Calculated properties

a free-standing (101) film of 6 cation layers cut from tetragonal (P42/nmc) HfO2, indexed on a 3.6 × 3.6 × 5.2 Å cell, bare, doped with 2 Al for Hf and 1 O vacancy per 45 Å² cell, dopants in the outermost cation layer by r2SCAN on r2SCAN+rVV10 geometries (remark: the same calculation in r2SCAN+rVV10 missed its lab check; the doped film is only metastable; the doped film is only metastable with the dopants in the middle) => dopant segregation energy referenced to the central layers of the film (negative values favour segregation) -0.690 eV per Al
α-quartz SiO2 (space group P3221), Y on Si's site, charge +1, spin 1, about C1 symmetry, nucleus: O with 1 Si at 1.66 Å, with the most spin by DD-PBE0 on HSE06 geometries (remark: a lower, rearranged state exists) => ¹⁷O hyperfine coupling (Axx + Ayy + Azz)/3 -31.0 MHz, A_dip(¹⁷O) (A∥ = A_iso + 2A_dip) -68.2 MHz, nuclear quadrupole coupling constant of ¹⁷O -15.6 MHz, integrated spin magnetization in the atom's Voronoi volume 0.952 electrons
TaF₅ on the bare TiN(100) surface, molecular adsorption, coverage 0.86 nm⁻² by r2SCAN+rVV10 (remark: this method missed its lab check; counts from the monomer, though the vapour can be largely dimers) => energy of adsorption, negative when adsorption is favorable -3.86 eV
the gas-phase dissociative electron attachment e⁻ + Hf(vinyl)Cl3 → Hf(vinyl)Cl2 + Cl⁻ by CCSD(T)//ωB97X-D3(BJ) (remark: not checked against measurements) => thermochemical threshold Eth(0 K) 1.71 eV
gas-phase reaction Si(CH3)2(N(CH3)2)2 + Si(NH2)4 → Si(CH3)2(NH2)(N(CH3)2) + Si(NH2)3(N(CH3)2), second reactant: a molecular model of an amino group; surface modeled: silicon nitride by ωB97M-V//ωB97X-D3(BJ) (remark: not checked against measurements; one step's saddle wasn't found in DFT) => 298 K enthalpy of the transition structure for elementary step 1 of 2 on the singlet PES relative to infinitely separated reactants 108.1 kJ/mol
CH₃CH(O)CHN(CH₂)CH₂* → CH₃CHCHN(CH₂)CH₂* + O* on the Si-terminated NiSi₂(111) surface by RPBE//rev-vdW-DF2 => forward activation barrier from the adsorbed reactant 1.20 eV
the reaction Si2H6* → SiH3SiH2* + H* on Ru/Si-terminated CsCl-type RuSi(110) by harmonic transition-state theory on rev-vdW-DF2 (remark: this method missed its lab check on barriers; it probably has a faster way to split) => reactive sticking coefficient at 300 °C (log10) 0.0
fluorosilicate glass (SiOF) with 7% F (modelled as Si36F8O68), one N2 molecule by transition-state theory on PBE0-D3(BJ) on r2SCAN+rVV10 geometries (remark: not checked against measurements; the glass is a bond-switching model; uncertain by an order of magnitude or more; a real film may be far more permeable) => log10 of the permeability coefficient in mol/(m·s·Pa) at infinite dilution and 25 °C, median over 5 simulation cells -26.2, log10 of the permeability coefficient in mol/(m·s·Pa) at infinite dilution and 200 °C, median over 5 simulation cells -22.0, log10 of the permeability coefficient in mol/(m·s·Pa) at infinite dilution and 400 °C, median over 5 simulation cells -19.7, log10 of the permeability coefficient in mol/(m·s·Pa) at infinite dilution and 900 °C, median over 5 simulation cells -17.4
In-Zn-O in the amorphous phase (In:Zn at. ratio 1:3), O atom (neighbours Zn at 1.89 Å (which has 4 O), Zn at 1.94 Å (4 O), Zn at 1.98 Å (4 O), Zn at 2.08 Å (4 O)), quenched structure 2, no defects, broadening of 1 eV, energy axis shifted so the ZnO peak matches experiment by r2SCAN with half a core hole (remark: not checked against measurements; a learned potential made the glass) => O K-edge absorption cross section at the 1st of 3 peaks 1.12 Mb, O K-edge absorption cross section at the 2nd of 3 peaks 1.25 Mb, peak absorption cross section σ_peak at the oxygen K edge (3rd peak out of 3) 0.58 Mb
P42/nmc tetragonal ZrO₂, Ga on 12.5% of cation sites, compensating O vacancies on 3.12% of O sites, epitaxially strained to the (001) plane of the polar phase at -2% biaxial strain, in its own lowest-energy orientation, single Zr₂₈Ga₄O₆₂ SQS by PBEsol (remark: not checked against measurements; the tetragonal cell is distorted, and is tetragonal only on average) => direction-averaged optical permittivity 5.41
interstitial hydrogen in amorphous indium zinc oxide (In:Zn = 1:1), q = -1, H attached to an O that binds In at 2.20 Å, 2.24 Å and 2.27 Å, with the second-nearest O 1.6 Å from H by r²SCAN (remark: a learned potential made the glass; this method's wavenumbers just missed their lab check) => harmonic vibrational frequency of the O-H stretch 2847 cm^-1, d_O-H 1.007 Å, Bader charge of the hydrogen atom 0.60 e
adsorbate-free Mo(110), Si atom (in SiH3; bonded to 3 H, and to 3 Mo of the surface) of the adsorbed product of the step SiH3(NiPr2) → SiH3* + NiPr2*, adsorption density 0.89 nm⁻² by r2SCAN+rVV10 (remark: the product may have lower forms) => smallest bond length d(Si–H) 1.49 Å, distance from Si to its farthest bonded H neighbor 1.72 Å, shortest adsorbate–surface Si–Mo distance 2.50 Å, maximum Si–Mo bond distance to the substrate 2.57 Å, height z (z = 0 at the top heavy atom of the adsorbate-free surface) 1.9 Å
reaction CH₃NC(CH₃)NCH* + O* → CH₃NC(CH₃)NC* + OH* on the Ir(111) surface by RPBE//rev-vdW-DF2 => Ea relative to separately adsorbed reactants 1.38 eV
perovskite SrTiO3 with 3 Ba for Sr in 4 formula units, lowest arrangement found, (001) film at +1% biaxial strain, space group Pmm2 by DD-PBE0 on r2SCAN+rVV10 geometries (remark: not checked against measurements; for one orientation of the dopants) => calculated energy gap 3.68 eV
otherwise H-covered Ge(110), band of the antisymmetric C-H stretch of CH3 bonded to Si (2 modes per cell) at the reacting site after the step SiH3CH3(g) → SiH2CH3* + H* (at two bonded surface atoms (bare Ge and bare Ge)), 1.4 nm² cell by PBEsol (remark: the product may have lower forms) => d_avg of the bonds involved in the stretching mode 1.103 Å
transition state of the gas-phase reaction Ru(C2H5)Cp(CO)2 + cyclo[OSiH2OSiH2OSiH2] → Ru(OSiH2OSiH2OSiH2CH2CH3)Cp(CO)2, singlet path; second reactant: a molecular model of a siloxane ring of three Si; surface modeled: silica by ωB97X-D3(BJ) => bond-breaking Ru···C distance 3.15 Å, MBO(Ru–C) for the breaking bond 0.08, bond-breaking Si···O distance 1.76 Å, MBO(Si–O) for the breaking bond 0.74, Ru···O separation in the nascent bond 2.66 Å, MBO of the forming Ru–O bond 0.11
TS for the gas-phase reaction of HfCl₄ with SiH₃OH to give Hf(OSiH₃)Cl₃ and HCl, singlet path; second reactant: a molecular model of a lone silanol, in its smallest model; surface modeled: silica by ωB97X-D3(BJ) => H···Cl separation in the nascent bond 1.43 Å, MBO of the forming H–Cl bond 0.68
wz-Ga₀.₇₅Sc₀.₂₅N with a cation-site In concentration of 16.7%, relaxed lattice parameters and positions (zero stress), one Ga₂₈Sc₁₂In₈N₄₈ SQS, no configurational averaging by PBEsol (remark: not checked against measurements) => squared thickness-mode coupling factor k_t² 6.8 %
CH4 adsorbed on Al/Ni-terminated NiAl(110) precovered with 5.3 CH3 per nm², 0.94 nm² cell by r2SCAN+rVV10//rev-vdW-DF2 (remark: the same calculation in rev-vdW-DF2 missed its lab check on clean surfaces) => Ead (negative = bound) -0.17 eV, coverage-induced change in adsorption energy from the clean surface (positive if weaker) -0.04 eV
elementary step Al(Me-AMD)Cl* → AlCl* + Me-AMD* over the Al–Rh-terminated (110) surface of RhAl, Me-amd: N,N'-dimethylacetamidinate by harmonic transition-state theory on rev-vdW-DF2 (remark: this method missed its lab check on barriers) => decadic logarithm of the forward rate coefficient in s⁻¹ at 200 °C 8.2, decadic logarithm of the forward rate coefficient in s⁻¹ at 300 °C 8.8, decadic logarithm of the forward rate coefficient in s⁻¹ at 400 °C 9.3, log10 of the site-normalized backward rate constant in s⁻¹ at unit coverages, 300 °C 11.1
the gas-phase ion-pair formation e⁻ + SbH2(vinyl) → SbH2⁻ + C2H3⁺ + e⁻ by r2SCAN-D4//ωB97X-D3(BJ) (remark: not checked against measurements) => thermochemical threshold Eth(0 K) 9.98 eV
wurtzite ZnO, K on Zn's site by DD-RSH-CAM => nearest-neighbour K–O distance, charge state +1 2.34 Å, off-centre displacement of the K atom at charge +1 0.76 Å, nearest-neighbour K–O distance, charge state 0 2.35 Å, off-centre displacement of the K atom at charge 0 0.18 Å, nearest-neighbour K–O distance, charge state -1 2.36 Å, off-centre displacement of the K atom at charge -1 0.17 Å
P42/nmc tetragonal Hf₀.₅Zr₀.₅O₂, Lu on 6.25% of cation sites, compensating O vacancies on 1.56% of O sites, relaxed lattice parameters and positions (zero stress), one Hf₁₅Zr₁₅Lu₂O₆₃ SQS, no configurational averaging by r2SCAN+rVV10 => Z*(Lu), mean 3.94 e, Z*(Hf), mean 5.28 e, Z*(Zr), mean 5.39 e, Z*(O), mean -2.67 e
gaseous AlCl(OSiH3), name: chloro(siloxo)aluminium by binary-encounter-Bethe (BEB) theory on Hartree-Fock orbitals with an ωB97M-V threshold (remark: not checked against measurements) => peak value of the total electron ionisation cross-section Q_ion 11.1 Å², electron ionization (EI) cross-section peak energy 68 eV
bare monoclinic HfO2(001), ordered monolayer of the carboxylic acid C3H6O2 (R-COOH → RCOO* + H*, R = ethyl, H* on a surface anion), 2.53 molecules per nm², 2 per cell by optB88-vdW on rev-vdW-DF2 geometries (remark: not checked against measurements; includes a rearrangement of the surface) => energy change per molecule on reaction of the gas with the uncoated surface (negative if energy is released) -2.93 eV
In-Ga-Zn oxide (amorphous, 1:4:1 metal atomic ratio), Ga atom (neighbours O at 1.79, 1.85, 1.87 and 2.00 Å; nearest metal Ga at 2.91 Å; 3.93 Å from the defect) at an O vacancy (charge +1; the missing O was bonded to 3 Ga; nearest metals Ga at 1.7 Å, Ga at 1.9 Å, Ga at 2.6 Å, Zn at 3.4 Å and Ga at 3.4 Å) by r²SCAN (remark: not checked against measurements; a learned potential made the glass; this method's Ga and In couplings were 30 to 70% too small in two measured radicals; the isotropic part lacks core polarization; this form is never the stable one in HSE06) => ⁶⁹Ga isotropic hyperfine coupling constant -25.8 MHz, ⁶⁹Ga principal HFCC (smallest in magnitude) -25.2 MHz, principal ⁶⁹Ga HFCC (middle in magnitude) -25.5 MHz, ⁶⁹Ga hyperfine tensor eigenvalue of greatest magnitude -26.8 MHz
transition state of the gas-phase ligand metathesis of IrF₆ with BH₃ yielding IrHF₅ and BH₂F, quartet path, step 2 of 2 by ωB97X-D3(BJ) => d(B–F) for the bond formed by the reaction 1.48 Å, Mayer bond order (MBO) of the B–F bond created during the reaction 0.71
free-standing ZrO₂ slab (parent phase: tetragonal P42/nmc, orientation: (112), cation layers: 8), indices for (a, b, c) = (3.6, 3.6, 5.2) Å, 3 H₂O(ads) per 37 Å² on each side by LDA on r2SCAN+rVV10 geometries (remark: not checked against measurements) => energy of the uncleaved crystal above the bulk monoclinic phase (space group P21/c) 54.7 meV per cation
Ge–O bond cleavage in Ge(OH)₃-OGe(OH)₃ (GeO₂ cluster model) by HF₂⁻ and NH₄⁺ in aqueous solution, reactants plus 3 explicit H2O, preformed etchant complex conc. 1 M, associative mechanism by ωB97M-V/SMD//B3LYP-D4 (remark: this method missed its lab check) => ΔGRC relative to isolated reactants (T = 25 °C) 16.7 kJ/mol, first transition-state free energy referenced to the reactants at infinite separation (germanium–fluorine bond formation, 25 °C) 20.7 kJ/mol, relative Gibbs energy of intermediate 1 (adduct, 25 °C, separated reactants = 0) 3.0 kJ/mol, Gibbs free energy of the second intermediate (adduct) relative to the separated reactants at 25 °C 5.6 kJ/mol, Gibbs energy ΔG of the Ge–O bond-breaking transition state TS3 at 25 °C referenced to infinitely separated reactants 15.2 kJ/mol, Gibbs free energy change from the separated reactants to the product complex at 25 °C 14.7 kJ/mol
amorphous InGaZnO4 with 6.9 OH per nm², C atom (bonded to H, N and C; one of 2 alike) of intact adsorbed pyridine, coverage 0.86 per nm² by r2SCAN ΔSCF on r2SCAN+rVV10 geometries (remark: its lab check passed, but had no case like this; one small patch, and a learned potential made the glass; the surface is metastable, as it has a lower form; a bond of the surface opens) => C 1s binding energy (referenced to the vacuum level of the adsorbate-free surface, calibrated to one measured line) 290.97 eV
free-standing slab model of the anatase (I41/amd) TiO₂ (110) surface containing 13 cation layers, unpassivated by r2SCAN+rVV10 (remark: the same calculation in HSE06 missed its lab check; the k-mesh can miss a band edge) => average bulk-referenced IP of the two surfaces 7.31 eV
amorphous In-Ga-Zn oxide (In:Ga:Zn = 4:2:3), O atom (bonded to 2 In and 2 Ga; 3.68 Å from the defect) at an O vacancy holding one H (charge -1; as H on metal; the missing O was bonded to 3 In and 1 Zn; nearest metals In at 1.9 Å, In at 2.2 Å, In at 2.2 Å, In at 2.4 Å and Zn at 2.9 Å) by HSE06 on r2SCAN geometries (remark: such values missed their lab check; a learned potential made the glass; it may ionize in a larger cell; metals trap two of the electrons, and in HSE06 such forms are almost never as stable as charge +1) => ¹⁷O quadrupole coupling constant (C_Q) 1.81 MHz